We ran HSE06 on the (1 0 2) face of Br5 Rb1 Sn2 (I4/mcm) (terminated by Sn over Br, from the bulk band edges) and found that its electron affinity χ is 3.30 eV.